CuMo2O7 (P2/c, monoclinic) was studied in r2SCAN+U, where its density equals 4.00 g/cc and its energy relative to competing phases equals 58 meV atom⁻¹.
Within r²SCAN, Zn3BeSe4 (I-42m, tetragonal) is found to have a cell volume per atom of 21.2 Å^3/atom.